A (001) film of La2 O1 Sn1 (thickness: approx. 9 Å, indexing: ordered cell) was studied in r²SCAN+SOC, where its electronic density of states near the Fermi level (within about 0.2 eV) equals 0.223 states/eV per atom.

A neutral Br interstitial in Br4 Mo1 O1 (I4) (30-atom host supercell) was studied in LDA (remark: doubtful: the run may have ended in a false, metastable or unconverged electronic or spin state), where its net spin magnetic moment per cell equals 0.000 μ_B and its largest atomic spin magnetic moment equals 0.002 μ_B.

Within GGA-PBEsol, a neutral Au vacancy in NbRuAu (Cmcm) (36-atom cell) is found to have an electronic density of states near the Fermi level (within about 0.4 eV) of 0.578 states/eV per atom.

A Co-for-In substitution in thortveitite-type In2Si2O7 (1 in every 6 substituted) was studied in GGA-PBEsol, where its substitution energy E_sub equals 3.17 eV.